When the rubidium lutetium beryllium fluoride RbLuBeF6 (space group P2_1/m) is calculated with r²SCAN, the Lu quadrupolar coupling constant C_Q (absolute value) is 680 MHz, the highest-frequency Lu NQR line is 132 MHz, the EFG V_zz (Be) is -0.072 ×10²¹ V/m², the EFG asymmetry (Be) is 0.99, the Be quadrupolar coupling constant C_Q (absolute value) is 0.092 MHz and the highest-frequency Be NQR line is 0.053 MHz.
We ran r²SCAN on Ba2Pd4SbAs3 (space group P-4m2) and found that its Sb quadrupolar coupling constant C_Q (absolute value) is 319 MHz and its highest-frequency Sb NQR line is 95.7 MHz.
When Ti2NbPd (space group P4/mmm) is calculated with r²SCAN, the Nb quadrupolar coupling constant C_Q (absolute value) is 57.3 MHz, the highest-frequency Nb NQR line is 9.55 MHz, the EFG V_zz (Pd) is 11.8 ×10²¹ V/m², the EFG asymmetry (Pd) is 0.00, the Pd quadrupolar coupling constant C_Q (absolute value) is 188 MHz and the highest-frequency Pd NQR line is 56.4 MHz.
When the niobium ruthenium gallium boride Nb2Ru5GaB2 (space group P4/mbm) is calculated with r²SCAN, the Ga quadrupolar coupling constant C_Q (absolute value) is 12.2 MHz, the highest-frequency Ga NQR line is 6.11 MHz, the EFG V_zz (B) is 0.21 ×10²¹ V/m², the EFG asymmetry (B) is 0.21, the B quadrupolar coupling constant C_Q (absolute value) is 0.208 MHz and the highest-frequency B NQR line is 0.105 MHz.
When the strontium calcium copper oxide Sr2CaCu3O6 (space group P4/mmm) is calculated with r2SCAN+U, the Ca quadrupolar coupling constant C_Q (absolute value) is 2.04 MHz and the highest-frequency Ca NQR line is 0.437 MHz.
When LaMn2Si2B (space group P4/mmm) is calculated with r²SCAN, the Mn quadrupolar coupling constant C_Q (absolute value) is 58.7 MHz, the highest-frequency Mn NQR line is 17.5 MHz, the EFG V_zz (Si) is 3.07 ×10²¹ V/m², the EFG asymmetry (Si) is 0.00, the EFG V_zz (B) is 1.39 ×10²¹ V/m² and the EFG asymmetry (B) is 0.00.
When Rh5Ga2Al (space group Pbam) is calculated with r²SCAN, the Al quadrupolar coupling constant C_Q (absolute value) is 3.75 MHz and the highest-frequency Al NQR line is 1.01 MHz.
We ran r²SCAN on the barium strontium oxide BaSrO2 (space group R-3m) and found that its Sr quadrupolar coupling constant C_Q (absolute value) is 20.1 MHz, its highest-frequency Sr NQR line is 3.35 MHz, its EFG V_zz (O) is -0.079 ×10²¹ V/m², its EFG asymmetry (O) is 0.00, its O quadrupolar coupling constant C_Q (absolute value) is 0.049 MHz and its highest-frequency O NQR line is 0.015 MHz.
When the lanthanum nickel phosphide La6Ni6P17 (space group I-43m) is calculated with r²SCAN, the Ni quadrupolar coupling constant C_Q (absolute value) is 14.2 MHz and the highest-frequency Ni NQR line is 7.08 MHz.
When CuAu2GeSe4 (space group I-4) is calculated with r²SCAN, the Ge quadrupolar coupling constant C_Q (absolute value) is 1.27 MHz, the highest-frequency Ge NQR line is 0.212 MHz, the EFG V_zz (Se) is 24.0 ×10²¹ V/m² and the EFG asymmetry (Se) is 0.29.
When ZnCoF6 (space group R-3) is calculated with r2SCAN+U, the Co quadrupolar coupling constant C_Q (absolute value) is 142 MHz, the highest-frequency Co NQR line is 30.4 MHz, the EFG V_zz (F) is 20.0 ×10²¹ V/m² and the EFG asymmetry (F) is 0.12.
We ran r2SCAN+rVV10 on the cesium americium bromide Cs2AmBr6 (space group P-3m1) and found that its Br quadrupolar coupling constant C_Q (absolute value) is 136 MHz and its highest-frequency Br NQR line is 68.4 MHz.
When the lithium scandium gallium bromide Li2ScGaBr6 (space group R3) is calculated with r2SCAN+rVV10, the Ga quadrupolar coupling constant C_Q (absolute value) is 3.29 MHz and the highest-frequency Ga NQR line is 1.64 MHz.
We ran r²SCAN on the Sc-Ni-Sn compound Sc2Ni2Sn (space group Immm) and found that its Ni quadrupolar coupling constant C_Q (absolute value) is 24.4 MHz, its highest-frequency Ni NQR line is 12.9 MHz, its EFG V_zz (Sn) is 9.56 ×10²¹ V/m² and its EFG asymmetry (Sn) is 0.40.
We ran r²SCAN on ZrNbGe2Sb2 (space group P4mm) and found that its Nb quadrupolar coupling constant C_Q (absolute value) is 45.9 MHz, its highest-frequency Nb NQR line is 7.64 MHz, its EFG V_zz (Ge) is -15.2 ×10²¹ V/m², its EFG asymmetry (Ge) is 0.02, its Ge quadrupolar coupling constant C_Q (absolute value) is 71.8 MHz and its highest-frequency Ge NQR line is 12.0 MHz.
We ran r²SCAN on tetragonal BaTiO3 (space group P4mm) and found that its Ti quadrupolar coupling constant C_Q (absolute value) is 11.2 MHz and its highest-frequency Ti NQR line is 2.40 MHz.
When SrRh(BO3)2 (space group R-3) is calculated with r²SCAN, the O quadrupolar coupling constant C_Q (absolute value) is 5.28 MHz and the highest-frequency O NQR line is 1.46 MHz.
We ran r2SCAN+rVV10 on the cobalt tantalum telluride CoTaTe3 (space group P2_1/m) and found that its Ta quadrupolar coupling constant C_Q (absolute value) is 620 MHz and its highest-frequency Ta NQR line is 125 MHz.
We ran r²SCAN on the copper indium titanium sulfide CuInTiS3 (space group P2_1/m) and found that its In quadrupolar coupling constant C_Q (absolute value) is 64.0 MHz, its highest-frequency In NQR line is 10.3 MHz, its EFG V_zz (Ti) is -2.87 ×10²¹ V/m², its EFG asymmetry (Ti) is 0.23, its Ti quadrupolar coupling constant C_Q (absolute value) is 17.1 MHz and its highest-frequency Ti NQR line is 3.65 MHz.
When the Sc-Ni-Ru compound Sc4NiRu2 (space group R-3m) is calculated with r²SCAN, the Ru quadrupolar coupling constant C_Q (absolute value) is 7.31 MHz and the highest-frequency Ru NQR line is 2.19 MHz.
When the silver tantalum vanadium sulfide Ag6TaVS8 (space group P-4m2) is calculated with r2SCAN+rVV10, the V quadrupolar coupling constant C_Q (absolute value) is 0.158 MHz and the highest-frequency V NQR line is 0.034 MHz.
When the rubidium bismuth fluoride Rb2BiF5 (space group Pnma) is calculated with r²SCAN, the Bi quadrupolar coupling constant C_Q (absolute value) is 173 MHz and the highest-frequency Bi NQR line is 28.4 MHz.
When SrCrTi(PO4)3 (space group R3c) is calculated with r2SCAN+U, the Cr quadrupolar coupling constant C_Q (absolute value) is 0.984 MHz, the highest-frequency Cr NQR line is 0.492 MHz, the EFG V_zz (Ti) is -0.41 ×10²¹ V/m², the EFG asymmetry (Ti) is 0.00, the Ti quadrupolar coupling constant C_Q (absolute value) is 2.42 MHz and the highest-frequency Ti NQR line is 0.520 MHz.
When the Sr-Ca-Pt compound SrCa2Pt9 (space group R-3m) is calculated with r²SCAN, the Ca quadrupolar coupling constant C_Q (absolute value) is 0.341 MHz and the highest-frequency Ca NQR line is 0.073 MHz.
When the Ti-V-W compound TiVW2 (space group Immm) is calculated with r²SCAN, the V quadrupolar coupling constant C_Q (absolute value) is 4.36 MHz, the highest-frequency V NQR line is 0.880 MHz, the EFG V_zz (W) is 14.6 ×10²¹ V/m² and the EFG asymmetry (W) is 0.61.
We ran r2SCAN+rVV10 on CsCoUS3 (space group Cmcm) and found that its Co quadrupolar coupling constant C_Q (absolute value) is 46.7 MHz and its highest-frequency Co NQR line is 9.81 MHz.
We ran r²SCAN on Ti2Pt2Cu2InAl (space group P-4m2) and found that its In quadrupolar coupling constant C_Q (absolute value) is 40.0 MHz, its highest-frequency In NQR line is 6.66 MHz, its EFG V_zz (Al) is 0.46 ×10²¹ V/m², its EFG asymmetry (Al) is 0.00, its Al quadrupolar coupling constant C_Q (absolute value) is 1.64 MHz and its highest-frequency Al NQR line is 0.493 MHz.
We ran r²SCAN on Li2BeGeSe4 (space group I-4) and found that its Ge quadrupolar coupling constant C_Q (absolute value) is 0.807 MHz, its highest-frequency Ge NQR line is 0.134 MHz, its EFG V_zz (Se) is 34.7 ×10²¹ V/m² and its EFG asymmetry (Se) is 0.40.
When the Mg-Ni-Ir-Sn compound Mg2NiIr3Sn4 (space group P-4m2) is calculated with r²SCAN, the Ni quadrupolar coupling constant C_Q (absolute value) is 2.77 MHz and the highest-frequency Ni NQR line is 1.38 MHz.
When the Zr-Nb-Al compound ZrNb2Al5 (space group I4/mmm) is calculated with r²SCAN, the Nb quadrupolar coupling constant C_Q (absolute value) is 34.8 MHz and the highest-frequency Nb NQR line is 5.80 MHz.
We ran r2SCAN+U on vergasovaite (Cu3MoO5(SO4)) and found that its S quadrupolar coupling constant C_Q (absolute value) is 0.566 MHz and its highest-frequency S NQR line is 0.299 MHz.
We ran r²SCAN on CaScAlSiO6 (space group P2_1/c) and found that its Sc quadrupolar coupling constant C_Q (absolute value) is 4.51 MHz, its highest-frequency Sc NQR line is 0.948 MHz, its EFG V_zz (Al) is -2.33 ×10²¹ V/m², its EFG asymmetry (Al) is 0.45, its Al quadrupolar coupling constant C_Q (absolute value) is 8.27 MHz and its highest-frequency Al NQR line is 2.39 MHz.